Calculated properties

When Y2MoSiO8 (space group #82) is calculated with r2SCAN shifted to the HSE06 gap, the onset of direct absorption at 1 per μm is 3.86 eV, the calculated onset above band gap is 0.14 eV, the onset of direct absorption at 10 per μm is 3.94 eV, the direct absorption at 589 nm is 0.00 per μm and the efficiency of an ideal solar cell 0.5 μm thick by direct absorption is 0.1 %. When PuO2(IO3)2 (space group P21/c) is calculated with r2SCAN+rVV10 shifted to the HSE06 gap, the onset of direct absorption at 1 per μm is 3.20 eV, the calculated onset above band gap is 0.12 eV, the onset of direct absorption at 10 per μm is 4.55 eV, the direct absorption at 589 nm is 0.00 per μm and the efficiency of an ideal solar cell 0.5 μm thick by direct absorption is 2.0 %. When Ba6Y2Ti4O17 (space group #194) is calculated with r2SCAN shifted to the HSE06 gap, the onset of direct absorption at 1 per μm is 4.63 eV, the calculated onset above band gap is 0.28 eV, the onset of direct absorption at 10 per μm is 5.12 eV, the direct absorption at 589 nm is 0.00 per μm and the efficiency of an ideal solar cell 0.5 μm thick by direct absorption is 0.0 %. We ran r2SCAN shifted to the HSE06 gap on BiTiBO5 (space group C2/c) and found that its onset of direct absorption at 1 per μm is 3.54 eV, its calculated onset above band gap is 0.31 eV, its onset of direct absorption at 10 per μm is 3.84 eV, its direct absorption at 589 nm is 0.00 per μm and its efficiency of an ideal solar cell 0.5 μm thick by direct absorption is 1.0 %.